{"compound": "the reaction (CH3)3CNH2* → CH3C(CH2)(CH3)NH2* + H* on Mo(110) precovered with 1.8 CH2CHCHCH2 per nm²", "system": "1.12 nm² cell", "method": "harmonic transition-state theory on rev-vdW-DF2", "remark": "this method missed its lab check on clean surfaces' barriers; the layer has a lower arrangement that the search missed; may be too fast, as any rise to the separated fragments isn't counted", "log10 of the forward rate coefficient in s⁻¹ at 200 °C": 7.3, "log10 of the forward rate coefficient in s⁻¹ at 300 °C": 8.2, "log10 of the forward rate coefficient in s⁻¹ at 400 °C": 8.8}
{"compound": "reaction Ru(dmpd)2* → Ru(CH3C(CH)CHC(CH2)CH3)(dmpd)* + H* on Ru(10-15) precovered with 11.8 H per nm²", "system": "1.69 nm² cell, dmpd: 2,4-dimethylpentadienyl", "method": "harmonic transition-state theory on r2SCAN+rVV10//rev-vdW-DF2", "remark": "the same calculation in rev-vdW-DF2 missed its lab check on clean surfaces' barriers; an adsorbed state may be short-lived; may be too fast, as any rise to the separated fragments isn't counted", "log10 of the forward rate coefficient in s⁻¹ at 200 °C": 13.0, "log10 of the forward rate coefficient in s⁻¹ at 300 °C": 13.1, "log10 of the forward rate coefficient in s⁻¹ at 400 °C": 13.1}